Crystal & Symmetry & Functional & Shear modulus [GPa] & Young modulus [GPa] \\
\hline
Zr$_{2}$BN & Cmcm & r²SCAN & 130 & 322 \\
Sr2SbI & R-3m & r2SCAN+rVV10 & 16 & 40 \\
MgAl$_{3}$GeN$_{5}$ & P2$_{1}$ & GGA-PBEsol & 104 & 262 \\
Sr2CoTeO6 & P21/c & r2SCAN+U & 57 & 151 \\
CsAlBi$_{4}$ & Pnma & r2SCAN+rVV10 & 13 & 34 \\
IrTe & R-3m & r2SCAN+D4 & 30 & 78 \\
BeGeAs$_{2}$ & Pmc2$_{1}$ & r²SCAN & 58 & 139 \\
Ba$_{2}$ZnBi$_{2}$ & Ibam & r2SCAN+rVV10 & 18 & 45 \\
AgAu$_{3}$O$_{6}$ & P1 & r²SCAN & 43 & 112 \\
Hf2AsTe2 & R-3m & r2SCAN+rVV10 & 28 & 70 \\
Sr16Cu8O23 & P-1 & r2SCAN+U & 57 & 145 \\
LiPr$_{2}$FeO$_{6}$ & P2$_{1}$/c & r²SCAN & 68 & 168 \\
Sc2PtAuSiSb & R3m & r²SCAN & 54 & 141 \\
MoSi2-type Hf$_{2}$Cu & - & r2SCAN+rVV10 & 62 & 161 \\
ZnAl2SnP4 & I-42m & r²SCAN & 47 & 119 \\
CoGeTe & Pbca & r2SCAN+rVV10 & 90 & 214 \\
Sr$_{4}$Bi$_{3}$SbO$_{12}$ & P$\bar{1}$ & r²SCAN & 58 & 151 \\
NiIrO4 & Cmmm & r²SCAN & 90 & 236 \\
LiAl$_{4}$O$_{5}$(OH)$_{3}$ & R3m & r²SCAN & 79 & 199 \\
KTlSc$_{4}$Te$_{8}$ & R3m & GGA-PBEsol & 12 & 32 \\
Mg$_{3}$ZnO$_{4}$ & Pm$\bar{3}$m & r2SCAN+rVV10 & 121 & 296 \\
Ba$_{3}$Y$_{4}$O$_{9}$ & R$\bar{3}$c & r²SCAN & 50 & 130 \\
Nb$_{6}$V$_{3}$O$_{11}$ & P$\bar{3}$m1 & r2SCAN+U & 83 & 221 \\
CaSc$_{3}$O$_{2}$N$_{2}$ & R$\bar{3}$m & r²SCAN & 131 & 315 \\
PbAs2O6 & P-31m & r2SCAN+rVV10 & 63 & 164 \\
Ba$_{2}$C$_{12}$HF & P$\bar{6}$m2 & r²SCAN & 86 & 214 \\
rock-salt scandium phosphide & Fm$\bar{3}$m & r²SCAN & 70 & 171 \\
geikielite (MgTiO3) & R-3 & r²SCAN & 95 & 242 \\
FeCoB$_{2}$ & Pmmn & r²SCAN & 168.9 & 419 \\
CsNaSnF$_{6}$ & Pbcn & r²SCAN & 14 & 35 \\
Sc$_{4}$SiBiTe$_{2}$ & R$\bar{3}$m & r²SCAN & 42 & 104 \\
K$_{18}$Pr$_{16}$Se$_{3}$S$_{32}$ & P2 & r2SCAN+rVV10 & 26 & 65 \\